{"formula": "RhCrF6", "sg": "#163", "case": "using the CuRhF6 cell parameters", "xc": "DFT-HSE06", "magnetic moment per atom [μ_B/atom]": 0.4}
{"formula": "h-zirconium ruthenium phosphide", "case": "-1% equibiaxial strain in (11-20)", "xc": "DFT-PBEsol", "strain energy per atom [meV per atom]": 3.648, "avg. in-plane stress (+ = tension) [GPa]": -4.003}
{"formula": "PdSnTe3Se", "sg": "#156", "case": "+0.75% equibiaxial strain in (0001)", "xc": "DFT-r2SCAN", "calculated bandgap energy [eV]": 0.0}
{"formula": "VZn2Se4", "sg": "#82", "case": "+2.4% equibiaxial strain in (001)", "xc": "MGGAC", "DOS near E_F (about ±0.2 eV) [states/eV per atom]": 0.160, "spin polarization around the Fermi energy [%]": 100, "largest on-site spin moment [μB]": 1.238}
{"formula": "tetragonal barium titanate", "case": "uniaxial strain ∥ [110]: +2.4%, transverse dimensions constant", "xc": "CHGNet 0.3.0 (machine-learned potential)", "strain energy per atom [meV per atom]": 6.470, "uniaxial stress σ (positive in tension) [GPa]": 6.168}
{"formula": "alpha-PbO2-type tin dioxide", "case": "-4.5% equibiaxial strain in (100)", "xc": "SCAN", "strong-absorption onset (α = 10 μm⁻¹) [eV]": 4.318, "reflectance (589 nm) [%]": 12.17, "optical constant n at 589 nm": 2.071, "589 nm extinction coefficient": 0.001, "optical constant n at 193 nm": 2.248, "193 nm extinction coefficient": 0.506, "experiment": "unstrained SnO2 (rutile, P42/mnm): refractive index 2.006"}
{"formula": "AlTeS", "sg": "#14", "xc": "PET-OMAD-S (machine-learned potential)", "remark": "without LO-TO splitting", "ω_max(Γ) [cm-1]": 360}
{"formula": "CoIr2Y2", "sg": "#71", "case": "at p = 15 GPa", "xc": "AM05", "DOS near E_F (about ±0.2 eV) [states/eV per atom]": 0.989, "spin polarization around the Fermi energy [%]": -44.21, "largest on-site spin moment [μB]": 0.814}